Simulation summary

(3 1 0) APB (R = 1/2[1 -1 1]) in CsCl-type RuAl by DFT-r2SCAN -> radius of the largest interstitial hole, to the nearest nucleus 1.77 Å
Σ3 (771)/(113)[1-10] asymmetric tilt grain boundary in fcc Cu by DFT-r2SCAN -> radius of the largest interstitial hole, to the nearest nucleus 1.90 Å
Σ9 (221)[1-10] symmetric tilt grain boundary in diamond-cubic C by DFT-r2SCAN -> radius of the largest interstitial hole, to the nearest nucleus 1.73 Å
the Σ25 (710)[001] symmetric tilt grain boundary in diamond-cubic Si by DFT-r2SCAN -> radius of the largest interstitial hole, to the nearest nucleus 2.76 Å
(122) twin in C54 TiSi2, with a the shortest axis and c the longest by DFT-r2SCAN -> radius of the largest interstitial hole, to the nearest nucleus 2.18 Å
asymmetric 48.9° grain boundary (1 -4 0)/(-10 -2 7) (Σ51) in CsCl-type ScAl by DFT-r2SCAN (remark: a lower structure may exist; may depend on the cell's size) -> radius of the largest interstitial hole, to the nearest nucleus 2.47 Å
Si-rich antiphase boundary on (0 0 1) with displacement vector 1/3[0 0 -1] in C11b MoSi2 by DFT-r2SCAN -> radius of the largest interstitial hole, to the nearest nucleus 1.73 Å
(10-14)[1-210] symmetric tilt grain boundary in AlB2-type TiB2 by DFT-r2SCAN -> radius of the largest interstitial hole, to the nearest nucleus 1.98 Å
Σ61 (650)[001] symmetric tilt grain boundary in fcc Rh by DFT-r2SCAN (remark: a lower structure may exist; may depend on the cell's size) -> radius of the largest interstitial hole, to the nearest nucleus 2.19 Å
Σ53 (720)[001] symmetric tilt grain boundary in fcc Al by DFT-r2SCAN -> radius of the largest interstitial hole, to the nearest nucleus 2.33 Å
bcc Ta grain boundary (Σ13, symmetric tilt, plane (320), rotation axis [001]) by DFT-r2SCAN -> radius of the largest interstitial hole, to the nearest nucleus 2.08 Å
Σ9 (114)[1-10] symmetric tilt grain boundary in bcc W by DFT-r2SCAN -> radius of the largest interstitial hole, to the nearest nucleus 2.22 Å
(43-71) twin boundary in hcp Ru by DFT-r2SCAN -> radius of the largest interstitial hole, to the nearest nucleus 2.17 Å
fault with a rigid-body translation of about [0.7 -0.7 0.5] originating from a 1/2[1 -1 1] antiphase domain boundary on (1 1 0) in CsCl-structure RhAl by DFT-r2SCAN (remark: it slid to another displacement vector as it relaxed) -> radius of the largest interstitial hole, to the nearest nucleus 1.94 Å
(11-25)/(11-25) symmetric tilt interface with common [1-100] axis between two grains of hcp Hf by DFT-r2SCAN (remark: a lower structure may exist; may depend on the cell's size) -> radius of the largest interstitial hole, to the nearest nucleus 2.42 Å
Σ3 (7 7 -11)/(-5 -5 13)[1-10] asymmetric tilt grain boundary in fcc Ir by DFT-r2SCAN -> radius of the largest interstitial hole, to the nearest nucleus 2.09 Å
(0001) twin in TaN (WC prototype) by DFT-r2SCAN -> radius of the largest interstitial hole, to the nearest nucleus 1.84 Å
asymmetric 52.2° grain boundary (3 -4 0)/(2 -11 10) (Σ75) in fcc Au by DFT-r2SCAN (remark: may depend on the cell's size) -> radius of the largest interstitial hole, to the nearest nucleus 2.32 Å
Σ11 (113)[1-10] symmetric tilt grain boundary in CsCl-type IrAl by DFT-r2SCAN -> radius of the largest interstitial hole, to the nearest nucleus 2.13 Å
Σ65 (970)[001] symmetric tilt grain boundary in bcc Mo by DFT-r2SCAN -> radius of the largest interstitial hole, to the nearest nucleus 2.03 Å
the Al-rich antiphase boundary on (1 0 0) with displacement vector 1/2[1 -1 0] in L12 Al3Sc by DFT-r2SCAN -> radius of the largest interstitial hole, to the nearest nucleus 2.04 Å
the (212) twin boundary in rutile TiO2 by DFT-r2SCAN (remark: may depend on the cell's size) -> radius of the largest interstitial hole, to the nearest nucleus 2.12 Å
Li-rich antiphase boundary on (1 0 0) with displacement vector 1/2[1 -1 0] in L12 Al3Li by DFT-r2SCAN -> radius of the largest interstitial hole, to the nearest nucleus 2.00 Å
Σ75 (7-51)[11-2] symmetric tilt grain boundary in fluorite CoSi2 by DFT-r2SCAN (remark: may include another fault beside the boundary; a lower structure may exist; may depend on the cell's size) -> radius of the largest interstitial hole, to the nearest nucleus 2.47 Å
Σ35 (513)[11-2] symmetric tilt grain boundary in fcc Ag by DFT-r2SCAN -> radius of the largest interstitial hole, to the nearest nucleus 2.15 Å
(11-23)/(11-23) symmetric tilt interface with common [1-100] axis between two grains of hcp Re by DFT-r2SCAN -> radius of the largest interstitial hole, to the nearest nucleus 2.07 Å
Σ57(774)[1-10] STGB in bcc Nb by DFT-r2SCAN -> radius of the largest interstitial hole, to the nearest nucleus 2.21 Å
the (10-12) twin boundary in WC-type MoP by DFT-r2SCAN -> radius of the largest interstitial hole, to the nearest nucleus 2.06 Å
the Σ27 (115)[1-10] symmetric tilt grain boundary in rock-salt TaC by DFT-r2SCAN -> radius of the largest interstitial hole, to the nearest nucleus 2.31 Å
Sigma 17 (410)[001] symmetrical tilt GB in TiC with the NaCl structure by DFT-r2SCAN -> radius of the largest interstitial hole, to the nearest nucleus 2.10 Å
(21-34) twin boundary in hcp Ti by DFT-r2SCAN (remark: r2SCAN puts another bulk phase lower; the boundary is a wide layer) -> radius of the largest interstitial hole, to the nearest nucleus 2.05 Å
(10-16)/(10-16) symmetric tilt interface with common [1-210] axis between two grains of hcp Os by DFT-r2SCAN -> radius of the largest interstitial hole, to the nearest nucleus 2.07 Å